Calculated properties

[TM] B5As3Sb2 (C2), (100) surface, 15.7 Å film: valence band maximum below the vacuum level = 5.3 eV
[r²SCAN] RaO, (11-20) film, about 12 Å thick: valence band maximum below the vacuum level = 2.0 eV
[SCAN+rVV10] Mg3BN3 (P4/mmm), (110) surface, 10.9 Å film: valence band maximum below the vacuum level = 3.9 eV
[optB88-vdW] As1 Cd1 K1 (100) surface (P4/nmm), 9.0 Å thick film: valence band maximum below the vacuum level = 3.1 eV
[r²SCAN] Mg2 N2 Zn1 (110) surface (I4/mmm), 6.6 Å thick film: valence band maximum below the vacuum level = 4.5 eV
[PBEsol] Mg1 N2 Zn2 (112̄0) surface (P3̄m1), 8.3 Å thick film: valence band maximum below the vacuum level = 4.8 eV
[WC] SrLaAgSe3 (P21/m), (100) surface, 22.9 Å film: valence band maximum below the vacuum level = 4.9 eV
[HSE06] Al1 Ga3 In1 P5 (100) surface (Imm2), 5.9 Å thick film: valence band maximum below the vacuum level = 5.7 eV